DFT results

* Li3PS4 (I-42m), at p = 2.5 GPa: DFT (r2SCAN) (remark: doubtful) electron effective mass 0.58 m_0
* SnSi2Ge3 (Cc): revPBE (remark: doubtful) electron effective mass 0.02 m_0
* matlockite-type BaFCl (P4/nmm): DFT (r2SCAN) electron effective mass 0.55 m_0
* PHF2 (P212121), -2.25% biaxial strain parallel to (001): r²SCAN+D3(BJ) (remark: doubtful) electron effective mass 0.71 m_0
* TiO2 (Fd-3m), at p = 1.5 GPa: DFT-PBE electron effective mass 0.95 m_0 [expt.: TiO2 (anatase, I41/amd) at ambient pressure: electron mass 1 m_e (approximate)]
* InGaN2 (P3m1): DFT-PBEsol electron effective mass 0.05 m_0
* W4SSe6Te (Cm), -0.75% biaxial strain in the (100) plane: r²SCAN+D3(BJ) (remark: doubtful) electron effective mass 0.48 m_0
* PbGa2O4 (Cc), -1.5% biaxial strain parallel to (001): GLLB-SC electron effective mass 0.95 m_0